DFT results

formula  symmetry  system  method  remark  result
trigonal CaAt2  No. 164  (0001) in-plane biaxial strain of +3%, no out-of-plane cell relaxation  PET-MAD-S 1.6+D3(BJ) (machine-learned potential)  -  strain energy 6.860 meV per atom; mean biaxial stress (tension positive) 0.802 GPa
orthorhombic Ga4InP4Sb  No. 44  under biaxial strain of -1% in the (001) plane  GGA-PBEsol  -  strain energy 1.769 meV per atom; mean biaxial stress (tension positive) -1.195 GPa
8H-ZnS  -  under biaxial strain of +2.4% in the (11-20) plane  Stillinger-Weber (force field)  -  strain energy 6.707 meV per atom; mean biaxial stress (tension positive) 2.276 GPa
β-PbO2  -  under biaxial strain of +2% in the (001) plane  r²SCAN  -  strain energy 4.925 meV per atom; mean biaxial stress (tension positive) 3.003 GPa
monoclinic IrSi  No. 14  under biaxial strain of -2.4% in the (001) plane  HSE  -  strain energy 20.91 meV per atom; mean biaxial stress (tension positive) -10.38 GPa
monoclinic GaCuBeSe3  No. 9  under biaxial strain of +0.5% in the (001) plane  MACE-MPA-0 (machine-learned potential)  -  strain energy 0.434 meV per atom; mean biaxial stress (tension positive) 0.664 GPa
rhombohedral Zn3HgSTe3  No. 160  under biaxial strain of +1.5% in the (0001) plane  GGA-PBEsol  -  strain energy 3.185 meV per atom; mean biaxial stress (tension positive) 1.302 GPa
triclinic C8H14O4  No. 1  (010) in-plane biaxial strain of +1%, no out-of-plane cell relaxation  rVV10  -  strain energy 0.200 meV per atom; mean biaxial stress (tension positive) 0.393 GPa
Sr2Pd4As3Pb  P-4m2  -0.75% biaxial strain in the (110) plane  MS-B86bl  doubtful  strain energy 0.777 meV per atom
orthorhombic SnS  No. 44  uniaxial strain ∥ [001]: +2%  rev-vdW-DF2  -  strain energy 1.711 meV per atom; tension-positive uniaxial stress 1.223 GPa
trigonal ordered Cd0.125Zn0.875O  No. 156  under biaxial strain of +2% in the (11-20) plane  GGA-PBEsol  -  strain energy 5.483 meV per atom; mean biaxial stress (tension positive) 3.763 GPa
monoclinic Pt2ZrSe6  No. 12  under biaxial strain of +2.4% in the (001) plane  rev-vdW-DF2  -  strain energy 5.624 meV per atom; mean biaxial stress (tension positive) 1.669 GPa
orthorhombic In5GaAs3Sb3  No. 25  uniaxial strain ∥ [100]: +3.6%  r²SCAN  -  strain energy 7.932 meV per atom; tension-positive uniaxial stress 2.250 GPa
BaPt3Cu2  P6/mmm  +2.4% uniaxial strain along [0001]  PET-OMAD-S (machine-learned potential)  -  strain energy 5.358 meV per atom; tension-positive uniaxial stress 4.033 GPa
CuGaTeS  Cc  +1% biaxial strain in the (001) plane  r²SCAN  -  strain energy 1.120 meV per atom; mean biaxial stress (tension positive) 0.831 GPa
LN-type SnZnO3  -  under biaxial strain of +1.5% in the (11-20) plane  rigid-ion Morse (force field)  -  strain energy 5.074 meV per atom; mean biaxial stress (tension positive) 4.810 GPa
trigonal AlGa4BAs6  No. 156  under biaxial strain of -1% in the (11-20) plane  vdW-DF2  -  strain energy 1.819 meV per atom; mean biaxial stress (tension positive) -1.215 GPa
monoclinic SnSi4Ge4C  No. 8  under biaxial strain of +0.75% in the (100) plane  r²SCAN  -  strain energy 1.320 meV per atom; mean biaxial stress (tension positive) 1.414 GPa
orthorhombic Ni3CoPt4Mn  No. 44  (001) in-plane biaxial strain of +3%, no out-of-plane cell relaxation  MACE-MPA-0 (machine-learned potential)  -  strain energy 32.45 meV per atom; mean biaxial stress (tension positive) 11.78 GPa
monoclinic ScOF  -  (001) in-plane biaxial strain of +2%, no out-of-plane cell relaxation  PET-OMat-S+D3(BJ) (machine-learned potential)  -  strain energy 9.892 meV per atom; mean biaxial stress (tension positive) 6.530 GPa
Ge4SPoTe2  Fmm2  +1.6% biaxial strain in the (001) plane  GGA-PBEsol  -  strain energy 4.137 meV per atom; mean biaxial stress (tension positive) 1.626 GPa
monoclinic Bi2O3  -  under biaxial strain of +3% in the (001) plane  SevenNet-l3i5 (machine-learned potential)  -  strain energy 7.296 meV per atom; mean biaxial stress (tension positive) 2.054 GPa
Sc3HfCo4  Pmmm  +0.75% biaxial strain in the (001) plane  MACE-MPA-0 (machine-learned potential)  -  strain energy 1.155 meV per atom; mean biaxial stress (tension positive) 1.590 GPa
CrRuFe2  P4/mmm  +2.4% uniaxial strain along [110], other dimensions held  SevenNet-l3i5 (machine-learned potential)  -  strain energy 8.388 meV per atom; tension-positive uniaxial stress 9.053 GPa
La2GeBr2  P-3m1  +1.12% shear strain between [1-100] and [11-20]  r²SCAN+D3(BJ)  -  strain energy 0.291 meV per atom; shearing stress (τ) 0.263 GPa
cubic In2Sr6O  No. 225  uniaxial strain ∥ [111]: -1%  MACE-MPA-0 (machine-learned potential)  -  strain energy 0.536 meV per atom; tension-positive uniaxial stress -0.508 GPa
monoclinic SnGeS2Se2  No. 8  (100) in-plane biaxial strain of +2%, no out-of-plane cell relaxation  PET-MAD-S 1.6+D3(BJ) (machine-learned potential)  -  strain energy 9.419 meV per atom; mean biaxial stress (tension positive) 3.139 GPa
Ru7Rh2Ni  P3m1  -4.5% biaxial strain in the (0001) plane  MACE-MPA-0 (machine-learned potential)  -  strain energy 136.7 meV per atom; mean biaxial stress (tension positive) -38.37 GPa
orthorhombic Co13Rh3  No. 35  (010) in-plane biaxial strain of +2%, no out-of-plane cell relaxation  SevenNet-0 (machine-learned potential)  -  strain energy 12.98 meV per atom; mean biaxial stress (tension positive) 8.675 GPa
monoclinic Hg2Cd5STe6  No. 8  under biaxial strain of -2.4% in the (001) plane  r²SCAN  -  strain energy 6.744 meV per atom; mean biaxial stress (tension positive) -1.283 GPa
hexagonal Zr2SiC  No. 194  (0001) in-plane biaxial strain of +1%, no out-of-plane cell relaxation  MACE-MPA-0 (machine-learned potential)  -  strain energy 3.433 meV per atom; mean biaxial stress (tension positive) 3.308 GPa
tetragonal SnMg2SiN4  No. 82  uniaxial strain ∥ [001]: -2%  MACE-MPA-0 (machine-learned potential)  -  strain energy 1.549 meV per atom; tension-positive uniaxial stress -1.857 GPa